Within LAK, interstitial O in a heterostructure of monoclinic HfO2(001) between TiN(111) electrodes (3.5 Å inside the electrode from interface 1, 6.3×10¹³ per cm²) (remark: one site in one model; the defect moves or rebonds away from this site; only metastable here; only its sign was checked against measurements) is found to have an electron injection barrier shift (positive = EWF increase) of 0.01 eV. an O vacancy in a TiN(111)/orthorhombic Hf0.5Zr0.5O2/TiN(111) stack with 5.6 extra O atoms per nm² (1.5 Å from the electrode's outer plane at interface 1, at a site bonded to 2 Hf + 3 Ti, 6.3×10¹³ per cm²) was studied in HSE06 (remark: one site in one model; the defect moves or rebonds away from this site; run without spin; only its sign was checked against measurements), where its electron injection barrier shift (positive = EWF increase) equals 0.17 eV. an oxygen vacancy in a stack of (010)-oriented monoclinic ZrO2 between two TiN(001) electrodes (2.0 Å from the electrode's outer plane at interface 2, at a site bonded to 1 Ti + 2 Zr, 9.2×10¹³ per cm²) was studied in LAK (remark: one site in one model; includes a wider rearrangement of the stack; only its sign was checked against measurements), where its electron injection barrier shift (positive = EWF increase) equals 0.12 eV.